{"compound": "K3NaP2O6F2", "space_group": "P-3m1", "system": "neutral P interstitial, 42-atom cell", "method": "r²SCAN+D3(BJ)", "net μ_spin per cell [Bohr magnetons]": 1, "highest spin moment of any atom [Bohr magnetons]": 0.105}